DFT results

MoSi2 (P6222, No. 180), C40 structure, uniaxial tension along [2-1-10], all other stress components relaxed by r2SCAN meta-GGA (remark: not checked against measurements; treated as a metal, though r2SCAN gives it a small gap) -> engineering strain at the peak of the tensile stress–strain curve 17.5 %
Cu (Fm-3m, No. 225), under [211] uniaxial tensile stress by r2SCAN meta-GGA (remark: not checked against measurements; in r2SCAN an instability sets in before the peak) -> engineering strain at the peak of the tensile stress–strain curve 20 %